compound	space group	case	functional	E$_{form}$ [eV]
Sn$_{3}$GaPt$_{12}$	P4/mmm	Ga$_{\mathrm{Sn}}^{×}$ defect (site 2 of 2), 32-atom cell, μ$_{i}$ = μ$_{i}$(pure element)	MACE-MPA-0 (machine-learned potential)	-0.1
PtTeSe$_{4}$	-	Pt$_{\mathrm{Se}}^{×}$ defect (next to 2 Pt and 1 Te) in a sheet, 36-atom cell, μ$_{i}$ = μ$_{i}$(pure element)	DFT-PBEsol	1.7